otherwise hydrogen-terminated Si(110) surface, reaction SiH4(g) → SiH3* + H* (dissociative adsorption; SiH3 goes to the Ge atom and H to the Si atom) at two bonded surface atoms (bare Si and bare Ge), A = 1.25 nm² per surface cell | transition-state theory on rev-vdW-DF2//r2SCAN+rVV10 (remark: r2SCAN+rVV10 missed its lab check on barriers) | log10 of the rate of crossing the barrier in s⁻¹ (from the gas at 1 Torr, per free site, 400 °C) 0.5 | log10 of the rate of crossing the barrier in s⁻¹ (from the gas at 1 Torr, per free site, 600 °C) 1.0 | log10 of the rate of crossing the barrier in s⁻¹ (from the gas at 1 Torr, per free site, 800 °C) 1.4 | log10 of the rate of crossing the barrier in s⁻¹ (from the gas at 1 Torr, per free site, 1000 °C) 1.7 | log10 of the rate constant of crossing the barrier in s⁻¹ (from the adsorbed state, 400 °C) 8.2 | log10 of the rate constant of crossing the barrier in s⁻¹ (from the adsorbed state, 600 °C) 9.0
clean (111) facet of Cu, reaction C8H17S* → C8H17* + S* at a full inhibitor layer of 1-octanethiol (bound by OctSH → C8H17S* + ½ H2; 6.1 per nm²), A = 1.48 nm² per cell | r2SCAN+rVV10 | Bader charge of the reacting Cu atom at the transition state 0.32 e | Bader charge of the reacting C atom at the transition state -0.16 e | Bader charge of the reacting S atom at the transition state -0.60 e
wurtzite BeO, Ti substitutional on Be (TiBe) | DD-RSH-CAM (remark: a further charge may be stable; this method missed its lab check) | highest stable charge 2 e | lowest stable charge -4 e
gas-phase ion-pair formation e⁻ + RhCp(py) → RhCp⁻ + pyridine⁺ + e⁻, py: pyridine | B2GP-PLYP-D3(BJ)//ωB97X-D3(BJ) (remark: not checked against measurements) | thermochemical threshold energy at 0 K 11.07 eV
dissociative electron ionisation of isolated SeCl(NH2) (products: SeCl, NH2⁺, 2 e⁻) | ωB97M-V//ωB97X-D3(BJ) (remark: not checked against measurements) | thermochemical threshold energy at 0 K 13.69 eV
gas-phase reaction BCl3(py) → BCl3 + pyridine, py: pyridine | PBE0-D3(BJ) (remark: this method missed its lab check) | bond dissociation enthalpy at 298 K 115.4 kJ/mol | reaction entropy at 298 K and 1 bar 166 J/(mol K)
reaction Si(CH3)(N(CH3)2)* → N(CH3)2* + SiCH3* on Mo(110) | harmonic transition-state theory on optB88-vdW//rev-vdW-DF2 (remark: the same calculation in rev-vdW-DF2 missed its lab check on barriers) | log10 of the forward rate constant in s⁻¹ (200 °C) 10.5 | log10 of the forward rate constant in s⁻¹ (300 °C) 10.9 | log10 of the forward rate constant in s⁻¹ (400 °C) 11.2 | log10 of the backward rate constant in s⁻¹ (300 °C, per site at unit coverages) 5.3
wurtzite Ga0.75Sc0.25N doped with 16.7% Gd on the cation sites, cell relaxed to zero stress, single Ga28Sc12Gd8N48 SQS, all units switched together via the layered hexagonal phase | r2SCAN+rVV10 | spontaneous polarization (half the charge switched along c) 104.4 μC/cm² | mean travel of the anions relative to the cations 1.121 Å | effective charge of an anion over its travel -3.03 e
gas-phase dissociation SnMe2I⁻ → SnMe2⁻ + I | ωB97M-V//ωB97X-D3(BJ) (remark: not checked against measurements) | dissociation energy at 0 K 3.50 eV
Pca2₁ ZrO2 with 3.12% Sr on cation sites, compensated by vacancies on 1.56% of O sites, (111)-oriented film at +2% biaxial strain, single Zr31SrO63 special quasirandom structure | DFT (LDA) (remark: not checked against measurements) | mean static permittivity (at fixed strain) 27.5 | static permittivity normal to the film (at fixed strain) 27.2 | mean optical permittivity 5.42 | static permittivity along the long axis a (at fixed strain) 22.9 | static permittivity along b (at fixed strain) 28.9 | static permittivity along the polar axis c (at fixed strain) 30.7
amorphous In-Ga-Zn-O (In:Ga:Zn = 2:3:1), O atom (bonded to 2 In and 1 Ga at 1.83 to 2.11 Å), pristine structure from quench run 2 | LAK on r2SCAN geometries (remark: such values missed their lab check; a learned potential made the glass) | quadrupole coupling C_Q of ¹⁷O 5.17 MHz
bare Ru(0001), surface Ru atom (bonded to 9 Ru, and to Si and I of the adsorbate; 0.1 Å above the adsorbate-free surface's top heavy atom) beside reacted SiI4 (split into Si (on Ru) and 4 × I (on Ru)), coverage 0.99 per nm² | r2SCAN ΔSCF on r2SCAN+rVV10 geometries (remark: its lab check passed, but had no case like this; other products may be lower) | core-level Ru 3d5/2 binding energy (from the Fermi level, calibrated to one measured line) 279.67 eV | core-level Ru 3d5/2 binding-energy shift (relative to the substrate's own line) -0.33 eV | initial-state part of the Ru 3d5/2 shift (relative to the substrate's own line) -0.30 eV | final-state (screening) part of the Ru 3d5/2 shift (relative to the substrate's own line) -0.03 eV
LuRhSn in P-62m, r2SCAN structure | DFT-HSE06 | mean Fermi velocity 5.83 ×10⁵ m/s
hydroxylated monoclinic ZrO2(-111), with 4.5 bridging OH per nm², O atom (bonded to C, and to Zr of the surface) of intact adsorbed Mo(CO)6, coverage 0.75 per nm² | PBEsol ΔSCF on r2SCAN+rVV10 geometries (remark: not checked against measurements) | core-level O 1s binding-energy shift (relative to O bonded to C in gaseous hexacarbonylmolybdenum) -0.74 eV
wurtzite GaN with 2.08% Zn on the cation sublattice and 2.08% O on the anion sublattice, 0 GPa, Ga47ZnN47O quasirandom supercell, single configuration | r2SCAN+rVV10 (remark: not checked against measurements) | static permittivity perpendicular to c (at fixed strain) 9.58 | static permittivity along c (at fixed strain) 10.58
GaInZnO4 in R3m, rhombohedral, Fe substitutional on Ga (FeGa) | r2SCAN with HSE06 band edges (remark: such peaks were too low in GaN; this method missed its lab check on levels) | emission peak if radiative (electron capture at charge +1) 0.79 eV
beta-Si3N4, Pt substitutional on Si (PtSi), charge -3, spin 1/2, about C1 symmetry, nucleus: Si with 4 N at 1.66 to 1.77 Å, 3.26 Å from the atom with the most spin | DFT-HSE06 | net spin on the atom (in its Voronoi cell) 0.007 electrons | net s spin on the atom (in its PAW sphere) -0.001 electrons | net p spin on the atom (in its PAW sphere) 0.001 electrons | net d spin on the atom (in its PAW sphere) 0.004 electrons
the first intermediate in the aqueous cleavage of the Si-Ge bond of SiH(OH)2-GeH3 (a cluster model of SiGe) by F⁻, 3 further explicit waters, etchant at 1 mol/L, associative path; at this point: adduct | B3LYP-D4/C-PCM | Si-Ge distance (bond to the leaving group) 2.406 Å | Si-F distance (new bond) 1.789 Å | angle between the new bond and the bond to the leaving group 86 degrees
Ca-doped wurtzite GaN with 6.25% cation substitution and compensating N vacancies on 2.08% of N sites, 0 GPa, Ga45Ca3N47 quasirandom supercell, single configuration | DFT-HSE06 (remark: the same calculation in r2SCAN+rVV10 missed its lab check) | optical permittivity perpendicular to c 5.22 | optical permittivity along c 5.34
[Sb(C4H4O6)(OH)(H2O)2](aq), square pyramidal, singlet, ligand bound by 1 alcohol O and 1 carboxyl O, protonated at alcohol O and carboxyl O; ligand, in any protonation state: L-tartrate | B3LYP-D4/C-PCM with 12 explicit outer waters | mean bond length from Sb to the ligand's alcohol O 2.057 Å | mean bond length from Sb to the ligand's carboxyl O 2.253 Å | mean bond length from Sb to hydroxide 2.022 Å | mean bond length from Sb to water 2.583 Å | number of hydrogen bonds donated to the outer waters 6 | number of hydrogen bonds accepted from the outer waters 6
intrinsic stacking fault parallel to (111) in randomly alloyed cubic (zinc-blende) In0.5Ga0.5P, segregation not included | DFT-r2SCAN (remark: this method missed its lab check) | fault energy 27.3 mJ/m²
bare C54 TiSi2(001) surface, reaction Hf(OiPr)4 → Hf(OiPr)3* + OiPr* (with further changes of bonds; Hf(OiPr)4 = tetraisopropoxohafnium), A = 1.57 nm² per cell | RPBE//r2SCAN+rVV10 (remark: r2SCAN+rVV10 missed its lab check on barriers; a higher saddle may lie on the way; a lower path may exist; includes a rearrangement of the surface; other bonds change too; the slab has a lower form) | activation barrier (from the adsorbed state) 0.70 eV
Σ21 (4-21)[11-2] symmetric tilt grain boundary in CsCl-type NiAl | r2SCAN + Landauer transport (remark: this method missed its lab check on pure metals' clean boundaries) | specific resistance 0.620 fΩ m² | mean electron reflection probability 38.9 % | Landauer conductance per area 0.6273 ×10¹⁵ S/m²
gaseous [Al(NHMe)3]2 | PBE0-D3(BJ) | dipole moment 0.72 D | HOMO energy -5.87 eV | calculated HOMO-LUMO gap 5.51 eV | zero-point energy 864.7 kJ/mol | standard entropy at 298 K 661 J/(mol K) | harmonic wavenumber of the strongest infrared band 2981 cm-1